{"compound": "trigonal ordered In₀.₂₅Ga₀.₇₅As₀.₅Sb₀.₅", "space_group": "P3m1", "system": "at a (0001) biaxial strain of +1.6%", "method": "hybrid DFT (HSE06)", "computed energy gap between occupied and unoccupied states [eV]": 0.000}
{"compound": "tetragonal ZnIn₂Se₄ (zinc indium selenide)", "space_group": "I-4", "system": "neutral missing In atom (site 1 of 2), supercell size: 35 atoms", "method": "DFT-LDA", "computed energy gap between occupied and unoccupied states [eV]": 0.095}
{"compound": "hexagonal ordered W₀.₅Mo₀.₅S₂", "space_group": "P-6m2", "system": "Sb at the Mo position, 25% Sb doping, +2.25% biaxial strain in the (0001) plane", "method": "hybrid DFT (HSE06)", "computed energy gap between occupied and unoccupied states [eV]": 0.000}
{"compound": "rock-salt CdS", "space_group": "Fm-3m", "method": "DFT (PBEsol)", "computed energy gap between occupied and unoccupied states [eV]": 0.087}
{"compound": "trigonal Bi₆TeSe₅", "space_group": "P3m1", "method": "PBEsol+D3(BJ)", "computed energy gap between occupied and unoccupied states [eV]": 0.000}
{"compound": "monoclinic ordered Ta₀.₄Nb₀.₆N", "space_group": "C2", "system": "As at the N position (site 1 of 3), dopant: As, 6.67%", "method": "LAK", "computed energy gap between occupied and unoccupied states [eV]": 0.000}
{"compound": "rhombohedral TiSn₃S₈", "space_group": "R-3m", "system": "Te at the S position (next to 2 Sn and 1 Ti), 1 out of 16", "method": "DFT (PBEsol)", "computed energy gap between occupied and unoccupied states [eV]": 0.033}
{"compound": "rhombohedral ordered InP₀.₂₅As₀.₇₅", "space_group": "R3m", "method": "PBE+D3", "computed energy gap between occupied and unoccupied states [eV]": 0.000}
{"compound": "tetragonal Ba₂SrPbO", "space_group": "P4/mmm", "system": "Zr at the Sr position, 16.7% Zr doping, +3.6% biaxial strain in the (001) plane", "method": "RPBE", "remark": "doubtful: the moment doesn't fit the electron count, so bands are partly filled on this k-mesh", "computed energy gap between occupied and unoccupied states [eV]": 0.000}
{"compound": "marcasite-type FeSe2", "space_group": "Pnnm", "system": "Ir substituting for Fe, 1 in 8", "method": "DFT (PBEsol)", "computed energy gap between occupied and unoccupied states [eV]": 0.000}
{"compound": "Cd5ZnSe6", "space_group": "R3", "system": "neutral Se vacancy (site 1 of 4), 24-atom cell", "method": "HSE06@PBE", "computed energy gap between occupied and unoccupied states [eV]": 1.716}
{"compound": "Si5C3", "space_group": "P-43m", "method": "DFT (PBEsol)", "computed energy gap between occupied and unoccupied states [eV]": 0.000}
{"compound": "monoclinic AsPS₃", "space_group": "P2₁/c", "system": "neutral antisite P on the S sublattice (site 2 of 3), supercell size: 40 atoms", "method": "B3LYP", "computed energy gap between occupied and unoccupied states [eV]": 1.589, "total magnetization of the cell [Bohr magnetons]": 1, "largest atomic spin magnetic moment [Bohr magnetons]": 0.300}
{"compound": "trigonal ordered MoS₁.₇₅Se₀.₂₅", "space_group": "P3m1", "system": "neutral missing Mo atom (site 3 of 4), supercell size: 48 atoms", "method": "PBE+D3(BJ)", "remark": "doubtful: the moment doesn't fit the electron count, so bands are partly filled on this k-mesh", "computed energy gap between occupied and unoccupied states [eV]": 0.000}
{"compound": "Al4BAs5", "space_group": "R3m", "system": "neutral Al vacancy (site 3 of 4), 40-atom cell", "method": "DFT (r2SCAN)", "computed energy gap between occupied and unoccupied states [eV]": 0.000}
{"compound": "rhombohedral Sb2Te3", "space_group": "R-3m", "system": "P substituting for Te (6-fold site), 1 in 21", "method": "PBE+D3(BJ)", "computed energy gap between occupied and unoccupied states [eV]": 0.000}
{"compound": "trigonal ordered W₀.₂₅Mo₀.₇₅S₁.₇₅Se₀.₂₅", "space_group": "P3m1", "method": "GFN1-xTB (tight binding)", "remark": "doubtful: it relaxed to a cell whose proportions differ from the given one's by over 8%", "computed energy gap between occupied and unoccupied states [eV]": 0.098}
{"compound": "wolframite-type MnMoO4", "space_group": "P2/c", "system": "Cr substituting for Mo, 1 in 4", "method": "PBEsol+U", "computed energy gap between occupied and unoccupied states [eV]": 0.000}
{"compound": "GaAlSbBi", "space_group": "R3m", "system": "Se substituting for Sb, 1 in 7", "method": "DFT (PBE)", "computed energy gap between occupied and unoccupied states [eV]": 0.000}
{"compound": "tetragonal HfSiSe (hafnium silicon selenide)", "space_group": "P4/nmm", "system": "neutral antisite Si on the Se sublattice, (001)-oriented, in-plane biaxial strain of -1%, supercell size 24 atoms", "method": "DFT (PBEsol)", "computed energy gap between occupied and unoccupied states [eV]": 0.000}
{"compound": "trigonal SnBi₄Te₇", "space_group": "P-3m1", "system": "Pb at the Bi position (site 2 of 2), dopant: Pb, 25%", "method": "DFT-LDA", "computed energy gap between occupied and unoccupied states [eV]": 0.000}
{"compound": "BiSb3S2Te4", "space_group": "P1", "system": "neutral Te-on-Sb antisite (site 2 of 3), 30-atom cell", "method": "DFT-LDA", "computed energy gap between occupied and unoccupied states [eV]": 0.000}
{"compound": "trigonal MoSSe", "space_group": "P3m1", "system": "Sb at the Mo position (site 4 of 4), dopant: Sb, 8.33%", "method": "PBE+D3(BJ)", "computed energy gap between occupied and unoccupied states [eV]": 0.000}
{"compound": "Al4P3As", "space_group": "P-4m2", "system": "neutral P-on-Al antisite (next to 4 P), under +1.5% of biaxial strain in the (001) plane, 32-atom cell", "method": "DFT (PBE)", "computed energy gap between occupied and unoccupied states [eV]": 0.000}